First-principles data

Compound & Symmetry & Case & Functional & Remark & E$_{vac}$ − E$_{CBM}$ [eV] \\
\hline
Al2 Mg2 S2 Se3 & - & atomically thin sheet & HSE06 hybrid DFT & - & 2.83 \\
Bi2Sb2S3Te3 & P2/m & sheet, 2 layers & rVV10 & - & 5.10 \\
Al2 Ga1 N3 & C2/m & (100)-oriented surface, film 6.2 angstroms in thickness & HSE06 hybrid DFT & - & 2.41 \\
Pb3 S1 Se2 & P2$_1$/m & (010)-oriented surface, film 4.3 angstroms in thickness & TASK & - & 2.24 \\
zinc molybdate & C2/c & atomically thin sheet, N = 2 layers & vdW-DF-C09 & - & 5.14 \\
Al1 Cs1 Te2 & C2/c & (001)-oriented surface, film 11.9 angstroms in thickness & HSE06 hybrid DFT & - & 2.36 \\
SiP & R3m & sheet, 2 layers & r2SCAN meta-GGA & - & 4.52 \\
YI3 & R-3 & sheet, 1 layer & DFT-LDA & - & 3.81 \\
Ge3 Si1 & Pmm2 & (010)-oriented surface, H-terminated 19.5 Å slab & mBEEF & - & 3.98 \\
Hf1 S2 Se2 Zr1 & C2/m & atomically thin sheet, N = 2 layers & rVV10 & - & 5.28 \\
Cl1 Sb1 Se1 & P6$_3$mc & atomically thin sheet, N = 2 layers & DFT-LDA & doubtful & 5.91 \\
NaLi2CrO4 & I-42m & (100) surface, 12.5 Å film & HSE06 hybrid DFT & - & 4.48 \\
Mg2 Se1 Te1 & R$\bar{3}$m & (11$\bar{2}$0)-oriented surface, film 6.0 angstroms in thickness & SCAN & - & 4.32 \\
Br1 F1 Sn1 & P2$_1$/m & atomically thin sheet, N = 2 layers & DFT-LDA & - & 2.54 \\
Al1 N2 Sc1 & - & (001)-oriented slab, approximately 8 Å thick, {100} in cubic notation, with gallium replacing the outermost scandium & DFT (PBEsol) & - & 4.30 \\
In3 S6 Sb1 & P2$_1$/m & (010)-oriented surface, film 3.8 angstroms in thickness & r2SCAN meta-GGA & - & 4.09 \\